Simulation summary

r²SCAN+rVV10 run on TiNb2 (P-3m1), (11-20) surface finished: E_surf = 2.4 J/m2